Computed values

Within r²SCAN, decohesion at a (111) layer of vanadium atoms substituting for copper in cubic Cu (copper) [Fm-3m, no. 225] (4.52 V atoms/nm² (1 per 4 primitive surface cells), charge-neutral supercell, cleaved between atomic layers 2.06 Å apart) (remark: not checked against measurements; the guest has several magnetic states, and may not be in the lowest) is found to have a relative change in cohesive strength (peak traction) vs. the pure crystal of 3.9 %.